Computed values

tetragonal NaLaTa2O6 in P4/mmm, (110) in-plane biaxial strain of +2% | PET-OMAD-S (machine-learned potential) | ΔE vs. the undeformed cell: 7.630 meV/atom | half-trace of the in-plane stress tensor (compression negative): 4.351 GPa
monoclinic Ge5Si7 in Cm, (001) in-plane biaxial strain of -1% | GFN1-xTB (tight binding) | V/N: 22.7 Å³ per atom
monoclinic HfNbV2O8 in C2/m, (100) in-plane biaxial strain of +2.4% | GGA-PBE | longest Nb–X distance (X = first-shell neighbor): 2.026 angstrom | (100) out-of-plane strain: -3.047 %
orthorhombic BaFe2S3 in Cmcm | GGA-PBEsol | longest Ba–X distance (X = first-shell neighbor): 3.788 angstrom